Computed values

Calculations on SrMg4Au5 in P4/mmm, No. 123 with r2SCAN yield a maximum ρλ over the transport axes of 20.8 ×10⁻¹⁶ Ω m². Calculations on Pd2TiGe in I4/mmm, No. 139 with r2SCAN yield a maximum ρλ over the transport axes of 42.1 ×10⁻¹⁶ Ω m².